Computed values

Compound; System; Functional; Remark; Stable charge with the Fermi level at the VBM of In0.5Ga0.5As [e]; Stable charge with the Fermi level at the CBM of In0.5Ga0.5As [e]
As dangling bond (backed by one As, one Ga and one In) with S in place of the As near the interface of Al2O3 on As-terminated In0.5Ga0.5As(001); 0.9 Å deep in In₀.₅Ga₀.₅As, interface 1, top As-terminated In₀.₅Ga₀.₅As(001)/Al₂O₃ interface; HISS; "one site in one model; shallow levels aren't counted; includes a wider rearrangement of the stack"; 0.00; -2